Calculated properties

Calculations on CaMgCu (space group P-62m, no. 189) with vdW-DF3-opt1 (remark: doubtful: it includes the strain energy of another functional's geometry) yield a formation enthalpy of -0.15 eV/atom.
With PET-OMat-S (machine-learned potential), we obtain for ordered Li3AcAs1.5P0.5 (space group Cm, no. 8) a formation enthalpy of -0.99 eV/atom.
With PET-OMat-S (machine-learned potential), we obtain for FeMn3Co2Pt4 (space group Amm2, no. 38) (remark: not the ground state) a formation enthalpy of -0.10 eV/atom.
With HSE, we obtain for LaPt2Zn2 (space group I4/mmm, no. 139) (remark: doubtful: it includes the strain energy of another functional's geometry) a formation enthalpy of -0.92 eV/atom.
Calculations on HfZr3S6Se2 (space group Cm) with MACE-MPA-0+D3(BJ) (machine-learned potential) yield a formation enthalpy of -1.58 eV/atom.
With DFT-LDA, we obtain for BeP2 (space group C2/c, no. 15) (remark: doubtful: it includes the strain energy of another functional's geometry) a formation enthalpy of -0.35 eV/atom.
With HSE06+D3(BJ), we obtain for an isolated sheet of In2Sb4Se4Te5 (space group Cm, no. 8) (1 layer) (remark: doubtful: it includes the strain energy of another functional's geometry) a formation enthalpy of -0.15 eV/atom.
With GGA-PBEsol, we obtain for Pt2Ni3Pd3Ge4Si4 (space group I4mm) a formation enthalpy of -0.47 eV/atom.
With HSE, we obtain for ordered Hg0.25Mg0.5Zn0.25Te (space group Pmm2, no. 25) a formation enthalpy of -0.73 eV/atom.
Calculations on CaLaAgSe3 (space group P2_1/m, no. 11) with r²SCAN yield a formation enthalpy of -1.72 eV/atom.
With r2SCAN-L, we obtain for MgBeSi2P4 (space group I-4) a formation enthalpy of -0.42 eV/atom.
Calculations on ordered Nb3Sn0.5Ge0.5C (space group Amm2, no. 38) with MS-B86bl yield a formation enthalpy of -0.52 eV/atom.